DFT results

According to DFT-PBEsol, a neutral native Sr interstitial in SrCaTi2N4 (P4mm) (32 atoms/cell) (remark: doubtful: two programs disagree under PBEsol) has a net μ_spin per cell of 0.360 μB.
At the DFT-PBEsol level, a Mo-for-Sn substitution in cubic BaSnO3 (Pm-3m) (substitution level 1/7) (remark: doubtful: the moment doesn't fit the electron count, so bands are partly filled on this k-mesh) shows a net μ_spin per cell of 1.482 μB and a maximum site-projected spin moment of 0.844 μB.
At the DFT-PBEsol level, Sn substituting for V in MnBiVO5 (P-1) (1 in 4) shows a net μ_spin per cell of 1 μB and a maximum site-projected spin moment of 3.965 μB.
According to GAM, a neutral S vacancy (site 1 of 3) in BeLa3CrS7 (P6_3) (24 atoms/cell) (remark: not the ground state) has a net μ_spin per cell of 8 μB and a maximum site-projected spin moment of 3.660 μB.
According to DD-RSH-CAM, a neutral Al antisite on the Ta site in LiTaCoAl (F-43m) (32 atoms/cell) (remark: doubtful: the moment doesn't fit the electron count, so bands are partly filled on this k-mesh) has a net μ_spin per cell of 2.25 μB and a maximum site-projected spin moment of 2.049 μB.
At the DFT (LDA) level, a Ti-for-Te substitution (4-fold site) in Ga2Te5 (I4/m) (substitution level 1/40) shows a net μ_spin per cell of 2 μB and a maximum site-projected spin moment of 1.721 μB.
At the vdW-DF-cx level, a neutral Na vacancy in Na2Li2HfO4 (C2/m) (27-atom cell) shows a net μ_spin per cell of 1 μB and a maximum site-projected spin moment of 0.270 μB.
At the DFT-r2SCAN level, a neutral native Tl interstitial in Rb2KTlI4 (P2/m) (32 atoms/cell) shows a net μ_spin per cell of 1 μB and a maximum site-projected spin moment of 0.199 μB.
According to r2SCAN+SOC, Ga substituting for Ge in Mg2GeO4 (Imma) (1 in 4) (remark: doubtful) has a net μ_spin per cell of 0.353 μB, a maximum site-projected spin moment of 0.153 μB and a largest absolute orbital contribution to an atom's magnetic moment of 0.000 μB.
At the PBEsol+D3 level, Ga substituting for Si in β-Sr2SiO4 (P21/c) (1 in 4) shows a net μ_spin per cell of 1 μB and a maximum site-projected spin moment of 0.494 μB.
At the rVV10 level, S substituting for I (site 2 of 3) in SnI2 (C2/m) (1 in 18) (remark: doubtful) shows a net μ_spin per cell of 0.108 μB and a maximum site-projected spin moment of 0.014 μB.
According to mBEEF, a N-for-O substitution (next to 1 H and 1 Se) in KHSeO3 (P-1) (substitution level 1/12) has a net μ_spin per cell of 1 μB and a maximum site-projected spin moment of 0.568 μB.
At the OFR2 level, a Mn-for-In substitution in w-InN (6.25% Mn substitution) shows a net μ_spin per cell of 3.927 μB and a maximum site-projected spin moment of 3.433 μB.
At the r2SCAN+rVV10 level, a S-for-O substitution (next to 1 Cr) in CrIn2SbO8 (Cmmm) (substitution level 1/16) shows a net μ_spin per cell of 2 μB and a maximum site-projected spin moment of 1.433 μB.
At the MS-B86bl level, a P-for-O substitution (site 2 of 2) in BeH2O2 (P2_12_12_1) (substitution level 1/16) shows a net μ_spin per cell of 1 μB.
According to DFT-PBEsol, Ta substituting for Ti in ZrTiSi2O8 (Cm) (1 in 4) has a net μ_spin per cell of 1 μB and a maximum site-projected spin moment of 0.286 μB.
According to DFT-r2SCAN, a Pd-for-Ta substitution in fergusonite YTaO4 (C2/c) (substitution level 1/4) has a net μ_spin per cell of 1 μB and a maximum site-projected spin moment of 0.291 μB.
At the HLE16 level, a W-for-Si substitution in ilmenite-type ZnSiO3 (substitution level 1/8) shows a net μ_spin per cell of 1.999 μB and a maximum site-projected spin moment of 1.822 μB.
At the MS-B86bl level, a neutral O interstitial in TiMn2O6 (P-31m) (27-atom cell) (remark: not the ground state) shows a net μ_spin per cell of 18 μB and a maximum site-projected spin moment of 2.700 μB.
At the PBEsol+D3(BJ) level, a neutral Al vacancy (site 4 of 4) in Ga2Al4N3P3 (Cm) (48 atoms/cell) (remark: doubtful) shows a net μ_spin per cell of 0.012 μB and a maximum site-projected spin moment of 0.001 μB.
At the AM05 level, a neutral Li vacancy (site 2 of 3) in Li5HF4 (R-3m) (40 atoms/cell) shows a net μ_spin per cell of 1.003 μB and a maximum site-projected spin moment of 0.121 μB.
According to r2SCAN+rVV10, a neutral I antisite on the Sc site (6-fold site) in Sc7NiI12 (R-3) (40 atoms/cell) has a net μ_spin per cell of 2 μB and a maximum site-projected spin moment of 0.111 μB.
At the PBEsol+D3 level, a neutral Mg vacancy in Rb2MgCl2Br2 (I4/mmm) (35 atoms/cell) shows a net μ_spin per cell of 2 μB and a maximum site-projected spin moment of 0.375 μB.
At the r2SCAN+D3(BJ) level, Mo substituting for Ga in GaS (R-3m) (1 in 14) shows a net μ_spin per cell of 1 μB and a maximum site-projected spin moment of 0.677 μB.